DFT results

KSn4P3 in R-3m, #166
functional: hybrid DFT (HSE06)
calculated band-gap energy: 0.0 eV

AgAuO2 in C2/m
functional: hybrid DFT (HSE06)
calculated band-gap energy: 1.5 eV

NaI in P6_3/mmc, #194
functional: GW (G₀W₀@r2SCAN)
calculated band-gap energy: 6.2 eV
observed: NaI (Fm-3m): band gap 5.89 eV

GaSeCl in Pnnm, #58
functional: HSE06+D3
calculated band-gap energy: 3.8 eV

rhombohedral RbGeBr3 in R3m, #160
functional: G0W0 with spin-orbit coupling
calculated band-gap energy: 2.7 eV
observed: RbGeBr3 (perovskite): band gap 2.74 eV

Pb5Re2O12 in P-1
functional: DD-r2SCANH with spin-orbit coupling
calculated band-gap energy: 3.9 eV

BeNH in P4/nmm, #129
functional: optB86b-vdW
calculated band-gap energy: 3.3 eV

ZrBr4 in I-42m, #121
functional: r2SCAN+rVV10
calculated band-gap energy: 3.8 eV

Na2PdO3 in C2/m, #12
functional: hybrid DFT (HSE06)
calculated band-gap energy: 2.8 eV

Pb2YSbO6 in R3, #146
functional: hybrid DFT (HSE06)
calculated band-gap energy: 4.1 eV

GaPO3 in P2_1, #4
functional: hybrid DFT (HSE06)
calculated band-gap energy: 2.0 eV

Na2Ca(CO3)2 in P1
functional: DFT (PBEsol)
calculated band-gap energy: 4.3 eV

BaNiGeN in P4/nmm, #129
functional: DFT (r2SCAN)
calculated band-gap energy: 0.0 eV

CaFeO3 in P2_1/c, #14
functional: hybrid DFT (HSE06)
calculated band-gap energy: 0.9 eV

BaAg2TiS4 in I-42m
functional: hybrid DFT (HSE06)
calculated band-gap energy: 1.4 eV

NbNS in Pmmn
functional: evGW0
calculated band-gap energy: 1.1 eV

LiTaS3 in R3c, #161
functional: DD-r2SCANH with spin-orbit coupling
calculated band-gap energy: 1.4 eV

CuMg2I2Br3 in P21/m
functional: hybrid DFT (HSE06)
calculated band-gap energy: 3.4 eV

vacancy-ordered double perovskite Cs2HfI6
functional: DD-r2SCANH with spin-orbit coupling
calculated band-gap energy: 3.7 eV

ScOF in I4/mmm
functional: hybrid DFT (HSE06)
calculated band-gap energy: 5.3 eV

BSeBr in Cc, #9
functional: evGW0
calculated band-gap energy: 3.8 eV

SnSe in Ama2, #40
functional: hybrid DFT (HSE06)
calculated band-gap energy: 0.8 eV
observed: SnSe (orthorhombic distorted rock salt): band gap 0.9 eV (300 K, indirect)

Be(ClO2)2 in C2, #5
functional: DFT (r2SCAN)
calculated band-gap energy: 3.2 eV

alpha-NaOH in Cmcm
functional: hybrid DFT (HSE06)
calculated band-gap energy: 4.7 eV

CdZrO3 in R3c
functional: DFT (r2SCAN)
calculated band-gap energy: 3.2 eV

NaCu3Te2 in R-3m, #166
functional: hybrid DFT (HSE06)
calculated band-gap energy: 1.0 eV

Y2Ge2O7 in P41212
functional: hybrid DFT (HSE06)
calculated band-gap energy: 5.9 eV

HfTi2 in P6/mmm, #191
functional: DFT (r2SCAN)
calculated band-gap energy: 0.0 eV

RbK2Bi in Fm-3m
functional: hybrid DFT (HSE06)
calculated band-gap energy: 0.8 eV

Ag4PbSI4 in P63mc
functional: hybrid DFT (HSE06)
calculated band-gap energy: 2.1 eV

TaWAl6 in P4/mmm, #123
functional: DFT-LDA
calculated band-gap energy: 0.0 eV

NaBaSeF in P4/nmm, #129
functional: hybrid DFT (HSE06)
calculated band-gap energy: 3.9 eV